[HSE] Mo-site Re next to a Te-site O in an unsupported 2H-MoTe2 monolayer (remark: such values missed their lab check): transition level above valence band (+1/0) = 0.63 eV, transition level below conduction band (+1/0) = 0.94 eV, transition level relative to the vacuum level (+1/0) = -4.58 eV, transition level above valence band (0/-1) = 1.39 eV, transition level below conduction band (0/-1) = 0.18 eV, transition level relative to the vacuum level (0/-1) = -3.83 eV
[HSE] ζ-diniobium pentoxide, potassium substituting for niobium (remark: the host's gap is unsure): transition level above valence band (+4/+3) = 1.47 eV, transition level below conduction band (+4/+3) = 2.61 eV, transition level above valence band (+3/0) = 1.52 eV, transition level below conduction band (+3/0) = 2.56 eV, transition level above valence band (0/-1) = 1.66 eV, transition level below conduction band (0/-1) = 2.42 eV
[r2SCAN with HSE06 band edges] trigonal yttrium oxide fluoride, potassium substituting for yttrium (remark: the carriers may be the host's own; a charge may not be stable; the host's gap may be too narrow; the carriers probably lie mostly on the host's atoms): transition level above valence band (+2/+1) = 0.62 eV, transition level below conduction band (+2/+1) = 6.02 eV
[r2SCAN+rVV10 with HSE06 band edges] ordered Mg0.75Cd0.25Te (P-43m, No. 215), bismuth substituting for magnesium, ordered phase of the alloy (remark: spin-orbit coupling matters here, and is left out; the host's gap may be too narrow): transition level above valence band (+1/0) = 1.88 eV, transition level below conduction band (+1/0) = 0.87 eV, transition level above valence band (0/-1) = 2.38 eV, transition level below conduction band (0/-1) = 0.37 eV
[HISS] zinc blende gallium monoarsenide (F-43m, No. 216), complex of oxygen substituting for arsenic and a missing arsenic atom, overall spin moment 1 μB when the defect charge is +1, 0 μB when it is 0, metastable arrangement when it is +1 (remark: one charge is never the lowest (negative U); this method missed its lab check): transition level above valence band (+1/0) = 0.60 eV, transition level below conduction band (+1/0) = 1.12 eV
[HSE] alpha-GeSe (Pnma), Sn on Se's site: transition level above valence band (+2/0) = 0.32 eV, transition level below conduction band (+2/0) = 1.04 eV
[r²SCAN] one Ga atom inserted into a silicon-rich a-SiN:H network containing 13% hydrogen, most stable site in each amorphous cell, cell-averaged (remark: not checked against measurements; the glass is a bond-switching model; charge or spin leaves the guest in some cells; a charge between them is left out, as it didn't stay on the guest; inside a band): transition level above valence band (+3/+1) = -0.57 eV
[DD-RSH-CAM] rutile tin(IV) oxide, arsenic substituting for oxygen (remark: an unsure finite-size correction; the carriers may be the host's own; a charge may not be stable; the host's gap may be too wide; this method missed its lab check): transition level above valence band (+7/+5) = 0.99 eV, transition level below conduction band (+7/+5) = 3.15 eV
[r²SCAN] carbon (C) (Fd-3m, No. 227), substitutional magnesium atom, net magnetization 2 μB (q = 0), 1 μB (q = -1) (remark: this method missed its lab check): transition level above valence band (0/-1) = 1.67 eV, transition level below conduction band (0/-1) = 2.68 eV
[HSE] sinoite (disilicon dinitride oxide), complex of a nitrogen-on-oxygen antisite defect and a hydrogen interstitial, energetically preferred configuration in each charge state (remark: the pair may not be bound; not checked against measurements): transition level above valence band (0/-2) = 5.49 eV, pressure coefficient of the transition level's height above the valence band (0/-2) = 31 meV/GPa, pressure coefficient of the transition level's depth below the conduction band (0/-2) = 27 meV/GPa
[HISS] alpha-aluminum(III) oxide (R-3c, No. 167), rhenium substituting for aluminum, net magnetization 1 μB (q = -3), 0 μB (q = -4) (remark: one charge is never the lowest (negative U); an unsure charge correction; this method missed its lab check): transition level above valence band (-3/-4) = 7.66 eV, transition level below conduction band (-3/-4) = 1.78 eV
[DD-r2SCAN] anatase TiO2 (I41/amd), Y on Ti's site, net spin 2 μB at charge +1 and 1 μB at charge 0 (remark: the same atoms are lower as another defect; the host itself traps this carrier about as well): transition level above valence band (+1/0) = 1.10 eV, transition level below conduction band (+1/0) = 2.87 eV
[r2SCAN+rVV10 with HSE06 band edges] monoclinic diarsenic triselenide (P2_1/c, No. 14), platinum substituting for arsenic, 4e Wyckoff site, 3 Se neighbours, mean distance 2.42 Å (remark: spin-orbit coupling matters here, and is left out; less sure for a partly filled d or f shell): transition level above valence band (+1/0) = 0.54 eV, transition level below conduction band (+1/0) = 1.46 eV, transition level above valence band (0/-1) = 1.24 eV, transition level below conduction band (0/-1) = 0.76 eV, transition level above valence band (-1/-3) = 1.54 eV, transition level below conduction band (-1/-3) = 0.45 eV
[r²SCAN] monoclinic hafnium(IV) oxide (P2_1/c, No. 14), complex of titanium substituting for hafnium and a nitrogen interstitial, net magnetization 1 μB (q = +2), 0 μB (q = +1) (remark: this method missed its lab check): transition level above valence band (+2/+1) = 1.07 eV, transition level below conduction band (+2/+1) = 3.51 eV
[DD-RSH-CAM] ordered Ga0.75Al0.25P (P-43m, No. 215), chromium substituting for gallium, ordered phase of the alloy (remark: less sure for a partly filled d or f shell; this method missed its lab check): transition level above valence band (+1/0) = 0.22 eV, transition level below conduction band (+1/0) = 2.16 eV, transition level above valence band (0/-1) = 0.82 eV, transition level below conduction band (0/-1) = 1.56 eV
[HSE] alpha-quartz SiO2 (P3221), Zr on Si's site next to interstitial H, net spin 1 μB at charge 0 and 0 μB at charge -1, in a metastable form at charge 0 (remark: one charge is never the lowest (negative U)): transition level above valence band (0/-1) = 3.95 eV, transition level below conduction band (0/-1) = 3.87 eV
[HSE] 4H-carborundum, complex of arsenic substituting for silicon and a missing silicon atom, energetically preferred configuration in each charge state (remark: its two charges lie on unlike sites or axes; not checked against measurements): transition level above valence band (-2/-3) = 2.82 eV, pressure coefficient of the transition level's height above the valence band (-2/-3) = 8 meV/GPa, pressure coefficient of the transition level's depth below the conduction band (-2/-3) = -6 meV/GPa
[r2SCAN with HSE06 band edges] ferroelectric orthorhombic zirconium(IV) oxide, iron interstitial (remark: a lower state may be missing; less sure for a partly filled d or f shell; a charge may not be stable; the host's gap may be too narrow): transition level above valence band (+1/0) = 4.05 eV, transition level below conduction band (+1/0) = 1.45 eV, transition level above valence band (0/-1) = 4.18 eV, transition level below conduction band (0/-1) = 1.32 eV
[dielectric-dependent range-separated hybrid r2SCAN] substitutional Se on the S sublattice next to an adjacent V_S in the same S sublayer of unsupported monolayer 2H-MoS2 (remark: a charge is only barely stable; such values missed their lab check): transition level above valence band (+1/0) = 0.12 eV, transition level below conduction band (+1/0) = 2.64 eV, transition level relative to the vacuum level (+1/0) = -6.54 eV
[HSE] zircon-type hafnium(IV) silicate, lead substituting for silicon (remark: spin-orbit coupling matters here, and is left out; a charge may not be stable; the carriers may be the host's own; the host's gap may be too narrow): transition level above valence band (+4/+3) = 0.26 eV, transition level below conduction band (+4/+3) = 6.99 eV
[HSE] CH on Se's site in free-standing monolayer PdSe2 (pentagonal) (remark: such values missed their lab check): transition level above valence band (0/-1) = 0.87 eV, transition level below conduction band (0/-1) = 1.35 eV, transition level relative to the vacuum level (0/-1) = -5.11 eV
[HSE] diamond cubic elemental silicon (Fd-3m, No. 227), complex of a substitutional sulfur atom and a substitutional sulfur atom, energetically preferred configuration in each charge state: transition level above valence band (+2/+1) = 0.78 eV, pressure coefficient of the transition level's height above the valence band (+2/+1) = -9 meV/GPa, pressure coefficient of the transition level's depth below the conduction band (+2/+1) = -8 meV/GPa
[G₀W₀@r2SCAN + r2SCAN relaxation energies] cubic scandium sesquioxide (Ia-3, No. 206), platinum interstitial (remark: a lower state may be missing; spin-orbit coupling matters here, and is left out; less sure for a partly filled d or f shell; an unsure finite-size correction; a charge may not be stable; the host's gap may be too narrow; not converged with the cell's size; not checked against measurements): transition level above valence band (+4/+3) = 1.76 eV, transition level above valence band (+3/+2) = 1.75 eV
[DD-PBE0 on r2SCAN geometries] interstitial W in amorphous Si4O5N2, most stable site in each amorphous cell, cell-averaged (remark: not checked against measurements; a learned potential made the glass): transition level above valence band (+3/+2) = 1.61 eV, transition level above valence band (+2/+1) = 2.82 eV, transition level above valence band (+1/0) = 3.54 eV